## hydroxylated monoclinic ZrO2(-111), with 4.5 bridging OH per nm², intact adsorbed BuNH2, coverage 0.75 per nm²
r2SCAN on r2SCAN+rVV10 geometries results
remark: a bond of the surface opens
E$_{vac}$(with adsorbate) − E$_{vac}$(without adsorbate): -0.30 eV

## clean m-HfO$_{2}$($\bar{1}$11), N atom (bonded to 2 C and Zr; one of 2 alike) of intact adsorbed Zr(NMe2)4, adsorbed at an areal density of 0.76/nm²
PBEsol ΔSCF on r2SCAN+rVV10 geometries results
remark: not checked against measurements
ΔBE(N 1s) relative to N bound to 2 C and Zr in Zr(NMe2)4(g): -0.37 eV

## chlorinated rutile TiO2(110), with 2.6 terminal Cl and 2.6 bridging Cl per nm², O atom (bonded to H and C, and to Ti of the surface; donating an H bond to Cl) of intact adsorbed EtOH, coverage 0.87 per nm²
r2SCAN on r2SCAN+rVV10 geometries results
initial-state Bader charge of O (no core hole): -1.22 e
Bader charge on O in the core-hole state, including the charge of the hole: -0.76 e
screening electrons gained by the adsorbate with the core hole (Bader count, which overstates charge transfer): 0.23

## H/Si(100)-(2×1) (1 ML, one H per dimer atom), surface Si atom (bonded to H and 2 Si, and to O of the adsorbate; level with the adsorbate-free surface's top heavy atom) beside reacted MoOCl4 (split into Cl4Mo (on H) and O (on Si)), adsorbed at an areal density of 0.85/nm²
HSE06 ΔSCF on r2SCAN+rVV10 geometries results
remark: its lab check passed, but had no case like this; other products may be lower
Si 2p3/2 binding energy (referenced to the vacuum level of the adsorbate-free surface, calibrated to one measured line): 105.36 eV
Si 2p3/2 chemical shift referenced to the substrate's own Si 2p3/2 line: 1.44 eV

## gaseous CF3SF5, name: trifluoromethylsulfur pentafluoride
binary-encounter-Bethe (BEB) theory on G0W0 levels//ωB97X-D3(BJ) results
remark: not checked against measurements
total ionisation cross section σ$_{ion}$ for 15 eV electrons: 0.0273 Å²
total ionisation cross section σ$_{ion}$ for 20 eV electrons: 1.07 Å²
total ionisation cross section σ$_{ion}$ for 30 eV electrons: 4.80 Å²
total ionisation cross section σ$_{ion}$ for 50 eV electrons: 9.44 Å²
total ionisation cross section σ$_{ion}$ for 70 eV electrons: 11.6 Å²
total ionisation cross section σ$_{ion}$ for 100 eV electrons: 12.8 Å²

## the gas-phase dissociation W(CO)4(thf)⁺ → W(CO)4⁺ + THF, thf: tetrahydrofuran
ωB97M-V//ωB97X-D3(BJ) results
remark: not checked against measurements; far from the other functionals
energy of dissociation at 0 K: 2.60 eV

## reaction [Rh(H$_{2}$O)$_{6}$]³⁺ + C$_{3}$H$_{3}$N$_{2}$⁻ ⇌ [Rh(C$_{3}$H$_{4}$N$_{2}$)(OH)(H$_{2}$O)$_{4}$]²⁺ + H$_{2}$O in aqueous solution, ligand, in any protonation state: pyrazole
PBE0-D3(BJ)/SMD//B3LYP-D4 with 12 explicit outer waters results
remark: the same calculation in ωB97M-V/SMD missed its lab check; the method's mean absolute error on like measurements is 3.3 log units
log10 of the association constant at 25 °C: 20.3

## alpha-cristobalite SiO$_{2}$ (101) surface carrying 4.9 × 10¹⁴ single silanols/cm², band of the Si-O stretch of O bonded to Ru and Si (one mode per cell) at the reacting site after the step O-H* + RuCp2 → O-Ru(C5H5)* + CpH, simulation cell of 1.6 nm²
PBEsol results
remark: not checked against measurements; the product may have lower forms; rough, from few k-points
IR band intensity per simulation cell (sum over both field directions parallel to the surface): 46 km/mol

## a 4-atom Zn cluster on TiN(111), with a full layer of F in the places of the next N, lowest flat-lying form
r2SCAN+rVV10 results
remark: an idealized termination
shortest Zn-Zn distance in the cluster: 2.62 Å
closest contact with a surface F atom: 3.21 Å
Σq_Bader over the cluster atoms: 0.13 e
Hirshfeld-partitioned net spin moment on the supported cluster: 0.0 μB
binding energy of the cluster to the surface, relative to the free cluster in the same frozen geometry (positive if bound): 0.55 eV

## amorphous In-Ga-Zn-O (In:Ga:Zn = 1:4:1), Ga atom (neighbours O at 1.83, 1.89 and 1.94 Å; H at 1.52 Å; nearest metal Ga at 3.11 Å; 1.52 Å from the defect) at an O vacancy holding one H (charge -1; as H on metal; the missing O was bonded to 1 In and 2 Ga; nearest metals In at 1.7 Å, Ga at 1.9 Å, Ga at 1.9 Å, Ga at 3.2 Å and Ga at 3.6 Å)
r2SCAN ΔSCF results
remark: not checked against measurements; a learned potential made the glass; metals trap two of the electrons, and in HSE06 such forms are almost never as stable as charge +1; without the cell's charged background, about 0.2 eV higher per unit of positive charge
Ga 2p core-level shift (CLS) from the mean Ga binding energy in the pristine film: -0.38 eV

## 4H-silicon carbide, substitutional chlorine on the carbon site complexed with substitutional vanadium on the silicon site, most favourable atomic arrangement for each defect charge
r2SCAN results
remark: not checked against measurements
algebraically smallest eigenvalue of P$_{ij}$, the elastic dipole tensor, in the +3 charge state with E$_{F}$ at the valence-band edge (positive if the crystal expands): 0.0 eV
elastic dipole tensor, middle principal component, q = +3, E$_{F}$ at VBM, positive if the defect expands the lattice: 27.3 eV
largest eigenvalue of the defect force-dipole tensor at charge +3, with the Fermi level at the valence band edge (positive when the defect expands the lattice): 27.9 eV

## Cl diffusion along the coincidence interface of Cu(111) with Ta-terminated WC-type TaN(0001), matched at 4:3 surface cells, rotated by 30°, TaN strained by -0.6% and -0.6%
PBEsol results
remark: the same calculation in r2SCAN missed its lab check; an idealized interface; may depend on the cell's width
segregation energy relative to the most stable site in bulk Cu (negative = favourable): -0.89 eV